Computed values

DFT (LDA) predicts that layered hexagonal (held flat) GaN with La on 4.17% of the cation sites (stress-free, one quasi-random Ga46La2N48 cell) (remark: not checked against measurements) has an energy relative to the wurtzite phase of 460.7 meV per formula unit.
r²SCAN+rVV10 gives Y-substituted GaN in the zinc blende structure, with an Y cation site fraction of 33.3% (σ = 0, single SQS configuration, Ga32Y16N48) (remark: not checked against measurements) an energy relative to the wurtzite phase of 72.4 meV per formula unit.
DFT (LDA) gives AlN:Ge with compensating cation vacancies, layered hexagonal with the layers fixed flat, cation-site fractions 12.5% Ge and 4.17% vacant (σ = 0, single SQS configuration, Al40Ge6N48) (remark: not checked against measurements) an energy relative to the wurtzite phase of 190.1 meV per formula unit.
DFT (r2SCAN) predicts that layered hexagonal (held flat) AlN with In on 8.33% of the cation sites, with the dopants filling whole columns along c (stress-free, Al44In4N48 cell) (remark: not checked against measurements) has an energy relative to the wurtzite phase of 299.1 meV per formula unit.
DFT-PBEsol gives In-substituted Al0.83Sc0.17N in the zinc blende structure, with an In cation site fraction of 8.33% (σ = 0, single SQS configuration, Al36Sc8In4N48) (remark: not checked against measurements) an energy relative to the wurtzite phase of 57.7 meV per formula unit.
DFT (LDA) gives sphalerite-structure GaN:(Zn,Si) with 12.5 at.% Zn and 12.5 at.% Si relative to all cations (σ = 0, single SQS configuration, Ga36Zn6Si6N48) (remark: not checked against measurements) an energy relative to the wurtzite phase of -30.3 meV per formula unit.
DFT (LDA) predicts that layered hexagonal phase of Al0.75Sc0.25N containing zinc at 8.33% and silicon at 8.33% of the cation sites, constrained to stay flat (σ = 0, single SQS configuration, Al28Sc12Si4Zn4N48) (remark: not checked against measurements) has an energy relative to the wurtzite phase of 107.4 meV per formula unit.
HSE06 on r²SCAN+rVV10 geometries predicts that Al0.67Sc0.33N:Ti with compensating cation vacancies, layered hexagonal with the layers fixed flat, cation-site fractions 18.8% Ti and 6.25% vacant (σ = 0, single SQS configuration, Al20Sc16Ti9N48) (remark: not checked against measurements) has an energy relative to the wurtzite phase of 8.8 meV per formula unit.
DFT (LDA) predicts that cubic rocksalt (B1) AlN with zinc and tungsten substituting 6.25% and 2.08% of the cations, respectively (σ = 0, single SQS configuration, Al44Zn3WN48) (remark: the same calculation in r2SCAN+rVV10 missed its lab check) has an energy relative to the wurtzite phase of 208.6 meV per formula unit.
DFT-PBEsol gives Sc-substituted GaN in the zinc blende structure, with a Sc cation site fraction of 12.5% (σ = 0, single SQS configuration, Ga42Sc6N48) (remark: not checked against measurements) an energy relative to the wurtzite phase of 25.8 meV per formula unit.
DFT-PBEsol gives GaN:Ti with compensating cation vacancies, layered hexagonal with the layers fixed flat, cation-site fractions 12.5% Ti and 4.17% vacant (σ = 0, single SQS configuration, Ga40Ti6N48) (remark: not checked against measurements) an energy relative to the wurtzite phase of 315.6 meV per formula unit.
DFT (r2SCAN) gives Y-substituted Ga0.75Sc0.25N in the zinc blende structure, with an Y cation site fraction of 12.5% (σ = 0, single SQS configuration, Ga30Sc12Y6N48) (remark: not checked against measurements) an energy relative to the wurtzite phase of 76.7 meV per formula unit.
r²SCAN+rVV10 gives zinc blende GaN with Si on 12.5% of the cation sites and compensating vacancies on 4.17% of the cation sites (stress-free, one quasi-random Ga40Si6N48 cell) (remark: not checked against measurements) an energy relative to the wurtzite phase of 13.8 meV per formula unit.
DFT (r2SCAN) gives h-BN-like bulk Al0.67Sc0.33N (layers kept flat) with 4.17% cation-site Ca and 4.17% anion-site O substitution (σ = 0, single SQS configuration, Al30Sc16Ca2N46O2) (remark: not checked against measurements) an energy relative to the wurtzite phase of 97.3 meV per formula unit.
HSE06 on r²SCAN+rVV10 geometries gives zinc blende Al0.83Sc0.17N with Lu on 8.33% of the cation sites (stress-free, one quasi-random Al36Sc8Lu4N48 cell) (remark: not checked against measurements) an energy relative to the wurtzite phase of 95.4 meV per formula unit.
DFT (LDA) gives rock salt AlN with In on 25% of the cation sites (stress-free, one quasi-random Al36In12N48 cell) (remark: the same calculation in r2SCAN+rVV10 missed its lab check) an energy relative to the wurtzite phase of 352.1 meV per formula unit.